Calculated properties

DFT-r2SCAN run on SrCaAgGa (F-43m) finished: mean Bader charge on strontium atoms = 1.28 e, mean Bader charge on calcium atoms = 1.33 e, mean Bader charge on silver atoms = -1.20 e, mean Bader charge on gallium atoms = -1.41 e
r²SCAN+U shifted to the HSE06 gap run on Cr4OF11 (P1) finished: computed optical absorption onset relative to E_g = 0.03 eV, threshold energy for direct absorption of 10 per micrometer = 3.18 eV, α at 589 nm (direct transitions only) = 0.00 per μm, limiting efficiency of a 0.5-micrometre-thick solar cell based on the direct absorption spectrum = 3.5 %
DFT-r2SCAN run on Er₄RhIn (F4̄3m) finished: PDOS(E_F) of erbium 5d orbitals per eV per atom of Er = 0.46, PDOS(E_F) of rhodium 4d orbitals per eV per atom of Rh = 0.12, PDOS(E_F) of indium 5s orbitals per eV per atom of In = 0.007, PDOS(E_F) of indium 5p orbitals per eV per atom of In = 0.20
r²SCAN+rVV10 run on C10H9Cl2N3O5 (P-1) finished: average volume of carbon atoms by Bader partitioning = 8.0 Å^3, average volume of hydrogen atoms by Bader partitioning = 3.2 Å^3, average volume of oxygen atoms by Bader partitioning = 16.5 Å^3, average volume of nitrogen atoms by Bader partitioning = 14.2 Å^3, average volume of chlorine atoms by Bader partitioning = 27.5 Å^3